Simulation summary

When the recoil ejection of HfBr from the surface of hydroxylated monoclinic HfO2(001), with 7.6 bridging OH per nm², then modified (OH replaced by Br: 5.7 per nm²) (kick along the outward normal to the group HfBr as a whole with ligands that it shared with its neighbours, which has 4 Hf-O, 1 Hf-Br and 1 Br-Hf bonds to the surface and whose Hf lies 2.67 Å below the highest atom, 1.06 nm² cell at 0 K, one trajectory after a recoil of 15.82 eV) is calculated with r2SCAN molecular dynamics (remark: may be off, as the trajectory didn't conserve energy well), the polar angle of the HfBr$_2$O flight direction upon escape from the surface is 18 deg, the parallel kinetic energy E$_∥$ of HfBr$_2$O on clearing the surface is 0.11 eV, the internal (rotational + vibrational) kinetic energy of the ejected HfBr$_2$O as it comes clear is 2.41 eV, the slab KE as the HfBr$_2$O fragment clears the surface is 3.29 eV and the max atomic displacement (slab atoms, at the time of HfBr$_2$O escape) is 2.11 Å.